Substitutional Sr on the Hf site (Sr_Hf) in ordered Hf0.5Zr0.5O2 (Pc) (polar orthorhombic phase, Hf and Zr in alternate (001) planes, charge -1, spin 1/2, about C1 symmetry, nucleus: Hf with 7 O at 2.03 to 2.26 Å, 2.08 Å from the atom with the most spin) was studied in PBEsol on HSE06 geometries (remark: this charge is never the stable one; the isotropic part lacks core polarization), where its isotropic ¹⁷⁷Hf hyperfine coupling a equals -18.3 MHz and its axial ¹⁷⁷Hf hyperfine coupling b (A∥ = a + 2b) equals -0.73 MHz. Within r2SCAN, an O atom (bonded to 1 Ga and 2 Zn; to 1 Ga and 3 Zn without the defect; 2.87 Å from the defect) at an O vacancy (charge 0; the missing O was bonded to 1 Ga and 2 Zn; nearest metals Zn at 1.6 Å, Zn at 1.6 Å, Ga at 1.6 Å, Zn at 3.2 Å and Zn at 3.4 Å) in amorphous Ga-Zn oxide (Ga:Zn = 1:5) (remark: not checked against measurements; a learned potential made the glass; with the core hole its sign may differ) is found to have an initial-state O 1s binding-energy shift (relative to its element's mean in the defect-free film) of 0.30 eV and an initial-state O 1s binding-energy shift (relative to the same atom without the defect) of 0.05 eV. The removal of one surface atom as SiCl4(g) on siloxane-bridged (0001) surface of α-quartz SiO2, initially bare, after substitution of 2 Cl for each of 4.9 O atoms per nm² (periodic surface cell, 1.44 nm² in area) was studied in RPBE//r2SCAN+rVV10 (remark: not checked against measurements; a rebuilt layer, which a real surface needn't reach; an upper bound), where its removal energy (at the easiest site found, with any ligands taken from the surface) equals 0.15 eV. the gas-phase proton-transfer reaction WH3F3 + H2 → WH4F2 + HF was studied in transition-state theory with Eckart tunneling on PBE0-D3(BJ)//ωB97X-D3(BJ) (remark: the same calculation in ωB97M-V missed its lab check on rates), where its log10 of the rate constant in cm³ molecule⁻¹ s⁻¹ (100 °C, high-pressure limit) equals -27.6, its log10 of the rate constant in cm³ molecule⁻¹ s⁻¹ (200 °C, high-pressure limit) equals -24.3, its log10 of the rate constant in cm³ molecule⁻¹ s⁻¹ (300 °C, high-pressure limit) equals -22.2 and its log10 of the rate constant in cm³ molecule⁻¹ s⁻¹ (400 °C, high-pressure limit) equals -20.7. Within r2SCAN, Zn at the Mo(110)/TiN(111) coincidence interface with N-terminated TiN (areal solute density 1/0.98 nm⁻², commensurate 14:13 surface cells, θ = 0.8°, ε(TiN) = 0.2%, -2.7%) (remark: not checked against measurements; an idealized interface, with no sites tried inside the TiN) is found to have a segregation energy from a substitutional site in bulk Mo (negative if bound) (most stable site) of -0.30 eV. Within r2SCAN on HSE06 geometries, substitutional Mn on the Mg site (Mn_Mg) in B1 MgO (charge +2, spin 3/2, about Oh symmetry, nucleus: Mn with 6 O at 1.93 Å, part of the defect and with the most spin) (remark: transition-metal guests' couplings missed their lab check; the orbital term is left out, and may be large) is found to have an isotropic ⁵⁵Mn hyperfine coupling a of -106 MHz and an axial ⁵⁵Mn hyperfine coupling b (A∥ = a + 2b) of 0.00 MHz. a shorted capacitor of wurtzite Al0.67Sc0.33N (0001) on Ti-ended TiN(111) and under W(110) (8 cation planes thick, ordered alloy with zigzag chains of the rarer cation, rock-salt TiN and bcc W strained to fit the film, abrupt single-domain model, polarized away from the top interface) was studied in r2SCAN+rVV10 (remark: the same calculation in HSE06 missed its lab check; the bottom electrode is strained by up to 5.6%), where its electron barrier (interface that the polarization points away from) equals 1.04 eV, its electron barrier (interface that the polarization points toward) equals 1.82 eV, its hole barrier (interface that the polarization points away from) equals 2.35 eV and its hole barrier (interface that the polarization points toward) equals 1.58 eV. Within HSE06//r2SCAN+rVV10, β-Si3N4(0001) (F: 6.0 nm⁻², NH: 6.0 nm⁻²) plus 1.3 adsorbed HF per nm² (periodic surface cell, 1.50 nm² in area) (remark: a rebuilt layer, which a real surface needn't reach) is found to have a shift of the vacuum level from the unmodified surface (against the potential deep in the slab) of -0.22 eV. interstitial H in amorphous SnO2 (mean over sites) was studied in HISS (remark: a learned potential made the glass; leaves out levels buried in the valence band, so may be too shallow), where its filled Kohn-Sham level of H relative to the conduction band minimum (charge -1) equals -2.33 eV. Within LAK on r2SCAN geometries, an O atom (bonded to 5 Zn; 3.91 Å from the defect) at interstitial H (charge -1; as a hydroxyl; nearest metals Zn at 2.3 Å, Zn at 2.5 Å, Zn at 2.7 Å, In at 2.7 Å and In at 2.7 Å) in amorphous ternary oxide containing indium and zinc in a mole ratio of 1 to 3 (remark: such values missed their lab check; a learned potential made the glass; it may ionize in a larger cell; metals trap two of the electrons, and in HSE06 such forms are almost never as stable as charge +1) is found to have a quadrupole coupling C_Q of ¹⁷O of 2.67 MHz. The F–Fe complex (F_O–Fe_Ga) in β-Ga2O3 (charge 0, spin 2, on the O site with 3 Ga at a mean 1.91 Å and the Ga site with 6 O at a mean 2.00 Å, about C1 symmetry, nucleus: O with 3 Ga at 1.84 to 2.03 Å and 1 Fe at 2.13 Å, 2.13 Å from the atom with the most spin) was studied in r2SCAN on HSE06 geometries, where its net spin on the atom (in its Voronoi cell) equals 0.048 electrons. The reaction Zn(C2H5)2(g) + H* → ZnC2H5* + C2H6(g) (exchange with a surface group; the molecule's C atom bonds to the surface group's H atom, and the rest of the molecule stays on the surface) at a surface N adatom on H-covered InN(0001) with a 2×2 N-adatom reconstruction (slab model with a 1.30 nm² lateral cell) was studied in RPBE//r2SCAN+rVV10 (remark: not checked against measurements; a barrierless path may exist; a higher saddle may lie on the way), where its activation barrier (from an intermediate) equals 1.56 eV, its transition-state energy (relative to the separated reactants) equals 1.40 eV and its reverse barrier (from an intermediate) equals 2.10 eV. the surface reaction C2H5_ads → C2H4_ads + H_ads on single-crystal Ir(100) was studied in RPBE//rev-vdW-DF2, where its activation barrier from the adsorbed reactant equals 0.40 eV. An O atom (bonded to 4 In; 2.69 Å from the defect) at an O vacancy holding one H (charge +1; as H on metal; the missing O was bonded to 4 In; nearest metals In at 2.1 Å, In at 2.2 Å, In at 2.2 Å, In at 2.4 Å and In at 3.8 Å) in amorphous ternary oxide containing indium and zinc in a mole ratio of 5 to 1 was studied in r2SCAN (remark: not checked against measurements; a learned potential made the glass; includes a lasting rearrangement of the glass; without the cell's charged background, about 0.2 eV higher per unit of positive charge; with the core hole its sign may differ), where its initial-state O 1s binding-energy shift (relative to its element's mean in the defect-free film) equals 0.08 eV and its initial-state O 1s binding-energy shift (relative to the same atom without the defect) equals 0.17 eV. A Ga atom (bonded to 6 O; 2.79 Å from the defect) at interstitial H (charge +1; as a hydroxyl; nearest metals Ga at 2.5 Å, Zn at 2.6 Å, Zn at 2.7 Å, Ga at 2.8 Å and Zn at 3.0 Å) in amorphous ternary oxide containing gallium and zinc in a mole ratio of 1 to 2 was studied in LAK on r2SCAN geometries (remark: such values missed their lab check; a learned potential made the glass; includes a lasting rearrangement of the glass), where its quadrupole coupling C_Q of ⁷¹Ga equals 9.2 MHz. Within HSE06, C in an interstitial position (C_i) in baddeleyite-type HfO2 is found to have a distance from the C atom to its nearest neighbour, O (charge -2) of 1.40 Å. F bound to the Mo vacancy in MoC (P-6m2) (F with 5 Mo and 4 C neighbors, host C shifted to off-lattice positions) was studied in r2SCAN, where its vibrational energy ħω of F in the fixed host (lowest of three modes) equals 37 meV, its vibrational energy ħω of F in the fixed host (middle of three modes) equals 41 meV and its vibrational energy ħω of F in the fixed host (highest of three modes) equals 47 meV. TiCp2 adsorbed on Si-terminated TiSi(210) (axes b < c < a) was studied in r2SCAN+rVV10//rev-vdW-DF2 (remark: the same calculation in rev-vdW-DF2 missed its lab check; the surface itself rearranges), where its formation energy (against Ti(s), CH4(g) and H2(g)) equals 10.24 eV. Within r2SCAN + Kubo-Greenwood on PBEsol geometries, random substitution of aluminum by fluorine in Al (Fm-3m) (12.0 defects per 100 lattice sites, static lattice, directionally averaged) (remark: the lattice partly rebuilt itself on relaxing) is found to have a residual resistivity of 44.0 μΩ cm and a residual resistivity per defect concentration of 3.7 μΩ cm per % of sites. thermal ALD of Cu on Cu(111) from [Cu(iPr-amd)]2, then O2, then H2 (doses: 10 Pa for 2 s then 100 Pa for 10 s then 100 Pa for 10 s, with 5 s purges, iPr-amd: N,N'-diisopropylacetamidinate) was studied in a mean-field microkinetic model on rev-vdW-DF2 (worse than guessing on published processes) (remark: this model missed its lab check; the precursor already loosens a ligand as it lands; the model has no sink for the precursor's carbon, so any that stays limits growth; saturation is unsure, as dense layers rebuild the surface; unlimited, CVD-like growth from an endless supply of gas, with solid C favoured), where its net Cu growth per cycle (400 °C) equals 21000 atoms/nm². H in an interstitial position (H_i) in AlNi (Pm-3m) (CsCl-type structure, 108-site supercell) was studied in r2SCAN (remark: not checked against measurements; the lone H has another site of nearly the same energy), where its site preference energy (by which it's more stable than H off-centre on a vacant Al site, with the chemical potentials of the host's elements equally far below the pure elements') equals 1.43 eV and its site preference energy (by which it's more stable than H off-centre on a vacant Ni site, with the chemical potentials of the host's elements equally far below the pure elements') equals 0.04 eV. Within RPBE on r2SCAN geometries, substitutional Os on the C site (Os_C) in W2C (P-31m) (most favorable crystallographically distinct site, rich conditions limited only by the pure elements or spontaneous vacancies, no other intermetallics or compounds included) (remark: not checked against measurements) is found to have a solution energy (W-rich, Os from bulk Os) of 4.89 eV and a solution energy (C-rich, Os from bulk Os) of 4.99 eV. Within r2SCAN, an O atom (bonded to 1 In, 1 Ga and 2 Zn; 3.06 Å from the defect) at an O vacancy holding one H (charge -1; as H on metal; the missing O was bonded to 2 In and 2 Zn; nearest metals In at 1.4 Å, In at 2.3 Å, Zn at 2.4 Å, Zn at 3.1 Å and Zn at 3.1 Å) in amorphous oxide with a metal composition of In:Ga:Zn = 2:1:3 (remark: not checked against measurements; a learned potential made the glass; it may ionize in a larger cell; metals trap two of the electrons, and in HSE06 such forms are almost never as stable as charge +1; without the cell's charged background, about 0.2 eV higher per unit of positive charge; with the core hole its sign may differ) is found to have an initial-state O 1s binding-energy shift (relative to its element's mean in the defect-free film) of 0.95 eV and an initial-state O 1s binding-energy shift (relative to the same atom without the defect) of 0.17 eV. the reaction Ta((CH3)3CN)(N(CH3)2)2(NH2)* + H* → Ta((CH3)3CN)(N(CH3)2)(NH2)* + HN(CH3)2* on N-terminated ε-TaN(10-11) was studied in harmonic transition-state theory on rev-vdW-DF2 (remark: this method missed its lab check on barriers), where its log10 of the forward rate constant in s⁻¹ (200 °C, per site at unit coverages) equals -6.7, its log10 of the forward rate constant in s⁻¹ (300 °C, per site at unit coverages) equals -3.1 and its log10 of the forward rate constant in s⁻¹ (400 °C, per site at unit coverages) equals -0.5.